First-principles data

## tetragonal calcium pernitride (I4/mmm, No. 139), boron dopant on a nitrogen site (BN), substitution level 1/16
r²SCAN results
substitution energy: -0.09 eV

## iridium, (111)-oriented slab, roughly 11 Å in thickness, outermost Ir sites occupied by Rh
GGA-PBEsol results
mean nearest-neighbour distance: 2.668 Å
distance between the outermost atomic planes: 8.709 Å
nearest-neighbour separation between a substitutional atom and the host film: 2.660 Å

## monoclinic TaNb₃O₁₀ (Cm, No. 8)
GGA-PBEsol results
density: 5.344 g/cm3
mean nearest-neighbour distance: 1.927 Å
a: 7.668 Å
b: 7.712 Å
lattice constant c: 6.793 Å
conventional unit cell angle β: 106.5 deg

## Ni₂GeSi, (100)-oriented slab, roughly 9 Å in thickness, outermost Ge sites occupied by Sn
GGA-PBE results
electron work function: 4.27 eV

## chromium silicon tritelluride, two-dimensional (2D) nanosheet
GGA-PBE results
calculated largest spacing between adjacent energy levels near the Fermi level: 0.653 eV
calculated HOMO-LUMO gap: 0.653 eV

## monoclinic Mo₂SSe₃ (P2/m, No. 10), two-dimensional (2D) nanosheet, 1 layer thick
PET-MAD-S 1.6+D3(BJ) (machine-learned potential) results
cleavage energy: 0.42 J m⁻²

## cadmium(II) telluride, (110)-oriented slab, roughly 12 angstroms thick
HSE06@PBE results
calculated minimum direct band gap: 1.867 eV

## B₄PN₃, two-dimensional (2D) nanosheet
GGA-PBE results
IP: 5.24 eV

## CaAlSi, (11-20) film, about 10 Å thick (on the ordered crystal's own axes), with Cd for the outermost Ca
GGA-PBEsol results
electronic density of states near the Fermi level (within about 0.2 eV): 0.480 states/eV per atom

## trigonal gallium monoarsenide (P3m1, No. 156), neutral gallium vacancy (VGa), supercell of 36 atoms
GGA-PBE results
remark: doubtful
total magnetic moment per cell: 0.233 μB
maximum local spin moment: 0.026 μB

## monoclinic Cs₄Os₈O₂₃N (C2, No. 5)
r2SCAN+SOC results
electronic density of states near the Fermi level (within about 0.4 eV): 0.502 states/eV per atom

## monoclinic Zn₂SeTe (Pm, No. 6), iodine dopant on a tellurium site (ITe) (site 1 of 3), substitution level 1/6
GGA-PBEsol results
calculated largest spacing between adjacent energy levels near the Fermi level: 0.896 eV
calculated HOMO-LUMO gap: 0.000 eV
experimental value: undoped ZnSe0.5Te0.5 (alloy, F-43m): band gap 2.12 eV

## hexagonal Ir₃Co₃Al₂ (P6̄m2, No. 187)
GGA-PBEsol results
electronic density of states near the Fermi level (within about 0.4 eV): 1.238 states/eV per atom
spin polarization P close to the Fermi level: -37.87 %
maximum local spin moment: 1.297 μB

## rhombohedral PtAgCu₃ (R3m, No. 160)
EAM (force field) results
lowest optical phonon frequency at Γ (imaginary shown as negative): 46.23 cm^-1

## rock-salt scandium(III) nitride (001), thickness t = 11.3 Å
GGA-PBE results
conduction band minimum below the vacuum level: 3.52 eV

## 1T-titanium disulphide, phosphorus dopant on a sulfur site (PS), biaxial ε_∥ = +1.5% on (0001), doping level 1/18
PBE+D3(BJ) results
electronic density of states near the Fermi level (within about 0.4 eV): 0.226 states/eV per atom

## monoclinic GaB₅As₆ (Cm, No. 8), selenium dopant on an arsenic site (SeAs) (site 5 of 6), substitution level 1/18
r²SCAN results
substitution energy: 1.70 eV

## GeSi2N4 (Pm), neutral Ge vacancy (site 2 of 2), 28-atom cell, from the pure elements
GGA-PBEsol results
remark: doubtful: it includes the strain energy of another functional's geometry
formation energy E_f: 8.34 eV

## orthorhombic lead zirconate titanate 50/50 (Amm2, No. 38)
DFT-LDA results
remark: doubtful: it includes the strain energy of another functional's geometry
heat of formation: -2.77 eV/atom

## monoclinic SnMoS₄ (C2/m, No. 12), two-dimensional (2D) nanosheet, 1 layer thick
PBE+D3(BJ) results
heat of formation: -0.35 eV/atom

## tetragonal NbRuCoAl (P4mm, No. 99)
GGA-PBEsol results
a: 3.060 Å
lattice constant c: 5.809 Å
density: 8.545 g/cm3
mean nearest-neighbour distance: 2.583 Å
shortest interatomic distance: 2.571 Å

## fluorite-type cobalt disilicide (111), thickness t = 15.3 Å
r²SCAN results
electron work function: 5.23 eV
experimental value: CoSi2 (Fm-3m): work function 4.4 eV

## stannic selenide, neutral tin vacancy (VSn) in a sheet, +0.5% in-plane biaxial strain, 36-atom supercell, Se-rich conditions
GGA-PBE results
formation energy E_f: 2.11 eV

## orthorhombic NiIn₄ (110) (Ccce, No. 68), thickness t = 5.4 Å
GGA-PBEsol results
mean nearest-neighbour distance: 2.576 Å
slab thickness between the outermost nuclei: 3.049 Å
shortest interatomic distance: 2.401 Å